DFT results

PET-OMat-S (machine-learned potential) gives Sc2Hf2CoIrCu2 (P-4m2) an energy of mixing from ScHfIrCu and ScHfCoCu in the F-43m structure of 2.412 meV/atom.